Simulation summary

crystal & symmetry & system & theory & remark & mean electron mass [m_e] \\
\hline
Al3PAs2 & Imm2 & +2% uniaxial strain along [010] & PBEsol+SOC & - & 0.32 \\
Sn$_3$GeSi$_2$N$_8$ & Pm & - & GGA-PBE & - & 0.23 \\
Na$_2$Bi$_2$S$_3$Te & Cm & +1.6% [100] uniaxial strain, lateral dimensions fixed & PBEsol+D3 & - & 0.21 \\
Li2PbGeS4 & I-4 & - & PBE+D3(BJ) & - & 0.91 \\
SnSiO$_4$ & P2$_1$ & - & GGA-PBEsol & - & 0.59 \\
NbS$_2$Cl$_2$ & C2/m & -1.6% strain applied along the [100] axis & GLLB-SC & - & 2.17 \\
Cu$_4$NBr & P$\bar{4}$3m & - & PBE+U & - & 0.37 \\
RbInH4 & I-4m2 & - & r2SCAN+rVV10 & - & 0.40 \\
HgZn$_2$S$_3$ & P3m1 & -1% biaxial strain parallel to (0001) & r²SCAN & - & 0.15 \\
PbBi$_2$ZrO$_6$ & R32 & P = 6 GPa & GGA-PBE & - & 3.19 \\
Ga$_3$AlPAs$_3$ & Cm & +1.6% biaxial strain parallel to (010) & PBEsol+D3 & - & 0.06 \\
AgSbTi2O6 & R3 & -0.75% biaxial strain in the (0001) plane & LDA+U & doubtful: it relaxed to a cell whose proportions differ from the given one's by over 8% & 1.17 \\